First-principles data

Task: estimate the DFT-PBEsol result for the band of the umbrella of CH3 bonded to Si (one mode per cell) at the reacting site before the step SiH2CH3* → SiH* + CH4(g) (at two bonded surface atoms (Si-SiH2CH3 and Si-H)) on otherwise H-terminated Si(110) (cell area 1.3 nm²) (remark: not checked against measurements; rough, from few k-points).
Answer: infrared intensity per cell, sum of the two in-plane polarizations 3.6 km/mol

Q: What does DFT-PBEsol give for the band of the rock of NH2 bonded to two Si (one mode per cell) at the reacting site after the step N-H* + MoCl5 → N-MoCl4* + HCl on β-Si3N4(0001) surface terminated with 6.0 NH2 and 6.0 NH per nm² (cell area 1.5 nm²) (remark: not checked against measurements; the product may have lower forms; less sure, as it couples to atoms that were held)?
A: The surface-normal component of the infrared intensity per cell is 2.2 km/mol.

Task: estimate the rev-vdW-DF2 result for the band of the bend of OH bonded to Si (mixed with the Si-O stretch of OH bonded to Si; motion of the slab's own bonds; one mode per cell) at the reacting site before the step O-H* + SiMe3(OEt) → O-SiMe3* + EtOH on amorphous SiO2 with 4.1 OH per nm² (1.5 nm² cell) (remark: not checked against measurements; one small patch, and a learned potential made the glass; less sure, as it couples to atoms that were held).
Answer: surface-normal component of the infrared intensity per cell 72 km/mol